First-principles data

| crystal | system | functional | remark | spin population (Hirshfeld) of each Me ligand | Hirshfeld spin on Cl |
|---|---|---|---|---|---|
| gaseous GeHMe2Cl⁻ | doublet, anion of: chlorodimethylgermane | ωB97X-D3(BJ) | the ion is at best metastable | 0.06 | 0.17 |